Simulation summary

Calculations on NiMo5 (Cmmm) with EAM (force field) yield a G_VRH of 105.6 GPa, an E_VRH of 271.8 GPa, a Poisson's ratio (Voigt–Reuss–Hill average) of 0.287, an isotropic aggregate VP of 6.001 km/s, a polycrystalline transverse sound velocity of 3.277 km/s and a Debye temperature (elastic) of 439.6 K.
Calculations on manganese distannide (I4/mcm, tetragonal) with DFT-PBEsol yield an average DOS within approximately ±0.2 eV of the Fermi level of 0.530 states/eV per atom, a spin polarization ratio near the Fermi energy of -32.06 % and a maximum spin magnetic moment on a single atom of 2.253 Bohr magnetons. Experiment gives MnSn2 (I4/mcm) an ordered moment of 2.33 μB (for Mn).